DFT results

Compound & Space group & Case & Method & Result \\
\hline
Li2TaNbO6 & R-3 & +2% biaxial strain in the (0001) plane, other dimensions held & mBJ & computed min. direct gap 3.678 eV \\
Sn4S5Se3 & P3m1 & - & PET-MAD-S 1.6+D3(BJ) (machine-learned potential) & polycrystalline shear modulus in the Voigt-Reuss-Hill approximation 21.61 GPa; E_Hill 54.51 GPa; elastic stiffness constant C11 119.0 GPa; elastic stiffness constant C12 42.56 GPa; elastic stiffness constant C13 12.63 GPa; elastic stiffness constant C33 36.88 GPa \\